First-principles data

We ran r2SCAN on ErGa2 (space group P6/mmm, No. 191) (remark: metallic, and in good metals electrons carry most of the heat) and found that its Pugh's ratio B/G is 1.37, its P-wave velocity VP is 4.47 km/s, its transverse sound velocity is 2.72 km/s, its mean acoustic wave velocity is 3.01 km/s, its T_Debye is 329 K and its minimum lattice thermal conductivity is 0.74 W/m·K.

When CaSe2 (space group C2/c, No. 15) is calculated with r²SCAN+rVV10, the Pugh's ratio B/G is 2.07, the P-wave velocity VP is 4.19 km/s, the transverse sound velocity is 2.27 km/s, the mean acoustic wave velocity is 2.53 km/s, the T_Debye is 256 K and the minimum lattice thermal conductivity is 0.56 W/m·K.

We ran r2SCAN on CaAuF5 (space group P-1, No. 2) and found that its Pugh's ratio B/G is 1.86, its P-wave velocity VP is 2.89 km/s, its transverse sound velocity is 1.62 km/s, its mean acoustic wave velocity is 1.80 km/s, its T_Debye is 209 K and its minimum lattice thermal conductivity is 0.52 W/m·K.

When Y5ScCu4 (space group P4/mmm, No. 123) is calculated with r2SCAN (remark: metallic, and in good metals electrons carry most of the heat), the Pugh's ratio B/G is 1.83, the P-wave velocity VP is 4.56 km/s, the transverse sound velocity is 2.56 km/s, the mean acoustic wave velocity is 2.85 km/s, the T_Debye is 300 K and the minimum lattice thermal conductivity is 0.67 W/m·K.

We ran r2SCAN on La2Ir4PtGe3 (space group P-4m2, No. 115) (remark: metallic, and in good metals electrons carry most of the heat) and found that its Pugh's ratio B/G is 3.82, its P-wave velocity VP is 4.19 km/s, its transverse sound velocity is 1.84 km/s, its mean acoustic wave velocity is 2.08 km/s, its T_Debye is 233 K and its minimum lattice thermal conductivity is 0.62 W/m·K.

When V3Fe4Zn (space group R-3m, No. 166) is calculated with r2SCAN (remark: metallic, and in good metals electrons carry most of the heat), the Pugh's ratio B/G is 1.65, the P-wave velocity VP is 5.64 km/s, the transverse sound velocity is 3.26 km/s, the mean acoustic wave velocity is 3.62 km/s, the T_Debye is 464 K and the minimum lattice thermal conductivity is 1.3 W/m·K.

When PrCrTeO6 (space group P-31c) is calculated with r²SCAN+U, the Pugh's ratio B/G is 2.25, the P-wave velocity VP is 6.45 km/s, the transverse sound velocity is 3.41 km/s, the mean acoustic wave velocity is 3.81 km/s, the T_Debye is 479 K and the minimum lattice thermal conductivity is 1.3 W/m·K.

We ran r2SCAN on SrMg4Au5 (space group P4/mmm, No. 123) (remark: metallic, and in good metals electrons carry most of the heat) and found that its Pugh's ratio B/G is 2.80, its P-wave velocity VP is 3.39 km/s, its transverse sound velocity is 1.67 km/s, its mean acoustic wave velocity is 1.88 km/s, its T_Debye is 208 K and its minimum lattice thermal conductivity is 0.52 W/m·K.